Computed values

* perovskite-type GdAlO3, relaxed to zero stress, Pnma symmetry, referred to the pseudocubic cell with a ≤ b ≤ c: DFT-PBEsol (remark: the same calculation in r2SCAN+rVV10 missed its lab check) soft-mode frequency along the a axis 208 cm⁻¹, soft-mode frequency along the b axis 211 cm⁻¹, soft-mode frequency along the c axis 211 cm⁻¹, a-axis soft-mode contribution normalized to the a-axis ionic dielectric constant 0.63, soft-mode share of the b-axis lattice permittivity 0.32, soft-mode share of the c-axis lattice permittivity 0.32
* periodic (111) heterostructure of alternating SrTiO3 and SrSnO3 perovskite layers, 2 and 2 cation planes in turn, stress-free, space group Pc, pseudocubic axes a ≤ b ≤ c: DFT-PBEsol (remark: the same calculation in r2SCAN+rVV10 missed its lab check; omits the quantum motion that keeps real SrTiO3 non-polar) soft-mode frequency along the a axis 102 cm⁻¹, soft-mode frequency along the b axis 85 cm⁻¹, soft-mode frequency along the c axis 85 cm⁻¹, a-axis soft-mode contribution normalized to the a-axis ionic dielectric constant 0.11, soft-mode share of the b-axis lattice permittivity 0.14, soft-mode share of the c-axis lattice permittivity 0.14
* perovskite (SrTiO3)_4 containing 1 Ti-site Ta and 1 O-site N, lowest-energy config. found, stress = 0, SG P4, pseudocubic a ≤ b ≤ c: DFT-PBEsol (remark: the same calculation in r2SCAN+rVV10 missed its lab check; the cell is polar, so this may be a frozen ferroelectric's response; omits the quantum motion that keeps real SrTiO3 non-polar) soft-mode frequency along the a axis 63 cm⁻¹, soft-mode frequency along the b axis 63 cm⁻¹, soft-mode frequency along the c axis 99 cm⁻¹, a-axis soft-mode contribution normalized to the a-axis ionic dielectric constant 0.31, soft-mode share of the b-axis lattice permittivity 0.31, soft-mode share of the c-axis lattice permittivity 0.12
* rutile-type TiO2 with 1 substitutional Al on the Ti sublattice and 1 interstitial H per 8-formula-unit cell, lowest-energy config. found, film: (001), biaxial strain: +2%, SG P1, axes: ideal rutile with a ≤ b: DFT-PBEsol (remark: the same calculation in r2SCAN+rVV10 missed its lab check; the cell is polar, so this may be a frozen ferroelectric's response; r2SCAN+rVV10 missed a lab check of how strain shifts anatase's soft mode; undoped rutile TiO2 comes out much too soft) soft-mode frequency along the a axis 161 cm⁻¹, soft-mode frequency along the b axis 111 cm⁻¹, soft-mode frequency along the c axis 90 cm⁻¹, a-axis soft-mode contribution normalized to the a-axis ionic dielectric constant 0.41, soft-mode share of the b-axis lattice permittivity 0.13, soft-mode share of the c-axis lattice permittivity 0.48